[r2SCAN+rVV10] tetragonal HgY5Se4 [I4/m]: electrons per atom (filled shells, Y 4d) = 2.2, electrons per atom (filled shells, Hg 5d) = 9.8, band centre from the Fermi level (filled shells, Hg 5d) = -7.94 eV, electrons per atom (filled shells, Se 4p) = 4.6, band centre from the Fermi level (filled shells, Se 4p) = -4.87 eV
[r²SCAN] monoclinic Ga2Au3Ag2 [C2/m]: interband ε2 (3 eV) = 7.9, interband ε2 (5 eV) = 4.3
[r²SCAN] monoclinic Rb5Np2O12 [C2/m]: net moment = 0.1 μB per atom
[r2SCAN+rVV10] tetragonal AmTe2O5Br [I4/mmm]: energy above hull = 0.0 meV/atom, cohesive energy = 4.33 eV/atom, density = 8.10 g/cm³, formation energy with spin-orbit coupling = -1.732 eV/atom
[r2SCAN+rVV10] triclinic C14H16N2S [P-1]: nearest neighbours (H–N) = 1.01 Å, nearest neighbours (C–H) = 1.08 Å, nearest neighbours (C–N) = 1.31 Å, nearest neighbours (C–C) = 1.36 Å, nearest neighbours (C–S) = 1.73 Å
[r²SCAN] orthorhombic InZr2Y [Cmcm]: electrons outside the atoms per formula unit = 0.15
[r2SCAN+U] trigonal OsCoCaO6 [P312]: energy above hull = 30 meV/atom, density = 5.92 g/cm³, formation energy with spin-orbit coupling = -1.697 eV/atom
[r²SCAN] rhombohedral K2PbO6H6 [R-3]: hole mass (in the ab plane) = 7.2 m_e, hole mass (along c) = 2.8 m_e
[r2SCAN+rVV10] rhombohedral Sn4InTe5 [R-3m]: computed band gap with spin-orbit coupling = 0.00 eV
[r2SCAN+rVV10] trigonal Cu5LiI6 [P3m1]: mean Bader basin volume (Li) = 3.5 Å³, mean Bader basin volume (Cu) = 15.1 Å³, mean Bader basin volume (I) = 40.4 Å³
[HSE06] CaGaAlSe4 [P4/nbm]: computed least direct gap = 3.44 eV, computed band gap with spin-orbit coupling = 3.26 eV
[r2SCAN+rVV10] Sn4PTe2Se [P2/m]: field gradient Vzz (P) = -1.04 ×10²¹ V/m², field gradient's asymmetry (P) = 0.23, field gradient Vzz (Se) = -4.70 ×10²¹ V/m², field gradient's asymmetry (Se) = 0.53